Computed values

| formula | space group | functional | result |
|---|---|---|---|
| monoclinic Cs<sub>4</sub>OBrF | P2<sub>1</sub>/m, monoclinic | r2SCAN+rVV10 | electron density of states mass 0.44 m_e; effective density of conduction states at 300 K 7.4e+18 per cm³; distance to the next conduction band 1.22 eV; hole mass 14 m_e; hole density of states mass 18 m_e; effective density of valence states at 300 K 1.9e+21 per cm³ |
| C13H13NOS | Pc | r2SCAN+rVV10 | electron density of states mass 2.6 m_e; effective density of conduction states at 300 K 1.1e+20 per cm³; distance to the next conduction band 0.12 eV; hole mass 8.3 m_e; hole density of states mass 6.8 m_e; effective density of valence states at 300 K 4.4e+20 per cm³ |
| AgZn2F6 | C2/m | r2SCAN meta-GGA | electron density of states mass 6.5 m_e; effective density of conduction states at 300 K 4.1e+20 per cm³; distance to the next conduction band of its spin 3.40 eV; hole mass 2.3 m_e; hole density of states mass 4.8 m_e; effective density of valence states at 300 K 2.6e+20 per cm³ |
| monoclinic Na<sub>2</sub>In<sub>2</sub>B<sub>2</sub>P<sub>4</sub>O<sub>18</sub>H<sub>2</sub> | P2<sub>1</sub>/c, monoclinic | r2SCAN meta-GGA | electron density of states mass 0.59 m_e; effective density of conduction states at 300 K 1.1e+19 per cm³; distance to the next conduction band 0.25 eV; hole mass 5.5 m_e; hole density of states mass 10 m_e; effective density of valence states at 300 K 8e+20 per cm³ |